Simulation summary

| Crystal | Case | Functional | Remark | Magnitude of the electrostatic potential step across a lone α-In2Se3-type In2S3 layer on this lattice [V] |
|---|---|---|---|---|
| monolayer ZrSe2 on a polar monolayer of α-In2Se3-type In2S3 | 1×1 on 1×1 cells, the polar layer strained to fit | r2SCAN+rVV10 | not checked against measurements | 1.671 |